With SevenNet-l3i5 (machine-learned potential), we obtain for trigonal PbMn2F6 [P-31m, #162] an elastic constant C44 of 28.88 GPa, a Poisson's ratio (Hill average) of 0.350, a longitudinal speed of sound in a polycrystal of 4.285 km/s, a transverse speed of sound in a polycrystal of 2.058 km/s and an elastic Debye temperature of 272.4 K. With PET-OMat-S (machine-learned potential), we obtain for hexagonal Ti4GaAlN2 [P-6m2, #187] an elastic constant C44 of 118.3 GPa, a Poisson's ratio (Hill average) of 0.211, a longitudinal speed of sound in a polycrystal of 7.582 km/s, a transverse speed of sound in a polycrystal of 4.590 km/s and an elastic Debye temperature of 638.9 K. Calculations on rhombohedral SrCdS2O8 [R-3, #148] (in the SrMgS2O8 lattice) with SevenNet-l3i5 (machine-learned potential) yield an elastic constant C44 of 36.13 GPa, a Poisson's ratio (Hill average) of 0.331, a longitudinal speed of sound in a polycrystal of 5.160 km/s, a transverse speed of sound in a polycrystal of 2.593 km/s and an elastic Debye temperature of 375.2 K. Calculations on ScCu2Ni2In [P-4m2] with PET-OMat-S (machine-learned potential) yield an elastic constant C44 of 62.37 GPa, a Poisson's ratio (Hill average) of 0.312, a longitudinal speed of sound in a polycrystal of 4.920 km/s, a transverse speed of sound in a polycrystal of 2.570 km/s and an elastic Debye temperature of 353.6 K. With PET-MAD-S 1.6 (machine-learned potential), we obtain for MgZn4S3Se2 [I-4m2] (on the lattice of CdZn4S3Se2) an elastic constant C44 of 36.24 GPa, a Poisson's ratio (Hill average) of 0.298, a longitudinal speed of sound in a polycrystal of 4.886 km/s, a transverse speed of sound in a polycrystal of 2.623 km/s and an elastic Debye temperature of 312.0 K. Calculations on tetragonal FePt4Ni4 [I4/mmm, #139] with EAM (force field) yield an elastic constant C44 of 81.49 GPa, a Poisson's ratio (Hill average) of 0.375, a longitudinal speed of sound in a polycrystal of 4.147 km/s, a transverse speed of sound in a polycrystal of 1.853 km/s and an elastic Debye temperature of 268.9 K. Calculations on AcRuCoO6 [P312] with PET-OMat-S (machine-learned potential) yield an elastic constant C44 of 43.03 GPa, a Poisson's ratio (Hill average) of 0.355, a longitudinal speed of sound in a polycrystal of 5.224 km/s, a transverse speed of sound in a polycrystal of 2.477 km/s and an elastic Debye temperature of 349.4 K. Calculations on CoCuAl2 [P4/mmm] with PET-OMat-S (machine-learned potential) yield an elastic constant C44 of 111.3 GPa, a Poisson's ratio (Hill average) of 0.296, a longitudinal speed of sound in a polycrystal of 6.230 km/s, a transverse speed of sound in a polycrystal of 3.356 km/s and an elastic Debye temperature of 481.3 K. With PET-MAD-S 1.6 (machine-learned potential), we obtain for rhombohedral Zn7S5SeTe [R3m, #160] an elastic constant C44 of 27.02 GPa, a Poisson's ratio (Hill average) of 0.298, a longitudinal speed of sound in a polycrystal of 4.880 km/s, a transverse speed of sound in a polycrystal of 2.618 km/s and an elastic Debye temperature of 314.3 K. With DFT-PBEsol, we obtain for trigonal Ga3Al3As2Sb4 [P3m1, #156] an elastic constant C44 of 24.60 GPa, a Poisson's ratio (Hill average) of 0.273, a Vickers hardness (empirical estimate) of 4.513 GPa, a longitudinal speed of sound in a polycrystal of 4.492 km/s, a transverse speed of sound in a polycrystal of 2.509 km/s and an elastic Debye temperature of 277.1 K. Calculations on Zr5O8 [R-3m] with MACE-MPA-0 (machine-learned potential) (remark: doubtful: it relaxed to a cell whose proportions differ from the given one's by over 8%) yield an elastic constant C44 of 49.52 GPa, a Poisson's ratio (Hill average) of 0.323, a longitudinal speed of sound in a polycrystal of 5.764 km/s, a transverse speed of sound in a polycrystal of 2.945 km/s and an elastic Debye temperature of 407.3 K. Calculations on trigonal Al8P4As3Sb [P3m1, #156] with GFN1-xTB (tight binding) yield an elastic constant C44 of 12.28 GPa, a Poisson's ratio (Hill average) of 0.378, a Vickers hardness (empirical estimate) of 2.754 GPa, a longitudinal speed of sound in a polycrystal of 5.348 km/s, a transverse speed of sound in a polycrystal of 2.366 km/s and an elastic Debye temperature of 284.3 K. With PET-OMat-S (machine-learned potential), we obtain for tetragonal ZrCo2Ge3 [I4/mmm, #139] an elastic constant C44 of 60.83 GPa, a Poisson's ratio (Hill average) of 0.293, a longitudinal speed of sound in a polycrystal of 5.364 km/s, a transverse speed of sound in a polycrystal of 2.901 km/s and an elastic Debye temperature of 386.0 K. With PET-OMat-S (machine-learned potential), we obtain for PdNi2Cd [P4/mmm] an elastic constant C44 of 75.75 GPa, a Poisson's ratio (Hill average) of 0.352, a longitudinal speed of sound in a polycrystal of 4.544 km/s, a transverse speed of sound in a polycrystal of 2.173 km/s and an elastic Debye temperature of 300.9 K. With PBEsol+D3(BJ), we obtain for trigonal Sb2Se3 [P-3m1, #164] an elastic constant C44 of 22.67 GPa and a Poisson's ratio (Hill average) of 0.315. With PET-OMat-S (machine-learned potential), we obtain for tetragonal Sr2NiO2ClI [I4mm, #107] (remark: doubtful: it relaxed to a cell whose proportions differ from the given one's by over 8%) an elastic constant C44 of 6.07 GPa and a Poisson's ratio (Hill average) of 0.268. With MACE-MPA-0 (machine-learned potential), we obtain for rhombohedral Zn4STe3 [R3m, #160] an elastic constant C44 of 18.01 GPa, a Poisson's ratio (Hill average) of 0.307, a longitudinal speed of sound in a polycrystal of 3.788 km/s, a transverse speed of sound in a polycrystal of 2.000 km/s and an elastic Debye temperature of 220.6 K. Calculations on cubic Ni3Sn [Pm-3m, #221] (in the Ni3Fe lattice) with DFT-PBEsol yield an elastic constant C44 of 201.8 GPa, a largest spin moment on one atom of 0.000 μB, a Poisson's ratio (Hill average) of 0.328, a longitudinal speed of sound in a polycrystal of 7.151 km/s, a transverse speed of sound in a polycrystal of 3.622 km/s and an elastic Debye temperature of 550.3 K. Calculations on trigonal LiAlPb2O6 [P-31m, #162] with MACE-MPA-0 (machine-learned potential) yield an elastic constant C44 of 50.61 GPa, a Poisson's ratio (Hill average) of 0.301, a longitudinal speed of sound in a polycrystal of 5.301 km/s, a transverse speed of sound in a polycrystal of 2.831 km/s and an elastic Debye temperature of 412.8 K. With PET-OMat-S (machine-learned potential), we obtain for tetragonal SrCrFeP2 [I-4m2, #119] an elastic constant C44 of 41.40 GPa, a Poisson's ratio (Hill average) of 0.266, a longitudinal speed of sound in a polycrystal of 5.051 km/s, a transverse speed of sound in a polycrystal of 2.852 km/s and an elastic Debye temperature of 363.8 K. Calculations on tetragonal Y4AuHg [P4/mmm, #123] (in the Y4AuZn lattice) with MACE-MPA-0 (machine-learned potential) yield an elastic constant C44 of 34.23 GPa, a Poisson's ratio (Hill average) of 0.328, a longitudinal speed of sound in a polycrystal of 3.418 km/s, a transverse speed of sound in a polycrystal of 1.728 km/s and an elastic Debye temperature of 192.4 K. Calculations on Zr2Fe3Co [P63/mmc] with MACE-MPA-0 (machine-learned potential) yield an elastic constant C44 of 40.50 GPa, a Poisson's ratio (Hill average) of 0.348, a longitudinal speed of sound in a polycrystal of 5.231 km/s, a transverse speed of sound in a polycrystal of 2.522 km/s and an elastic Debye temperature of 346.1 K. With PET-OMat-S (machine-learned potential), we obtain for tetragonal YCo2Sb2 [I4/mmm, #139] an elastic constant C44 of 29.70 GPa, a Poisson's ratio (Hill average) of 0.345, a longitudinal speed of sound in a polycrystal of 4.326 km/s, a transverse speed of sound in a polycrystal of 2.105 km/s and an elastic Debye temperature of 261.6 K. Calculations on CsBiS2 [R3m] with PET-OMat-S (machine-learned potential) yield an elastic constant C44 of 16.60 GPa, a Poisson's ratio (Hill average) of 0.282, a longitudinal speed of sound in a polycrystal of 3.326 km/s, a transverse speed of sound in a polycrystal of 1.833 km/s and an elastic Debye temperature of 193.0 K.